DFT results

Compound	Space group	Method	Energy separation ΔE to the next valence band [eV]
NbBr5	No. 2	r2SCAN+rVV10	0.02
HgGa4As4Se	R3m	r2SCAN+rVV10	0.00